First-principles data

Formula & System & Theory & Remark & Activation energy of the vacancy hop relative to Nb's own (barrier difference less binding) [eV] \\
\hline
Bi_Nb substitutional defect in amorphous Ni$_{60}$Nb$_{40}$ & site-averaged & RPBE on r2SCAN geometries & the same calculation in r2SCAN missed its lab check; a learned potential made the glass; only 1 site gave a value; sites were chosen for an easy hop of the host's atom & -0.55 \\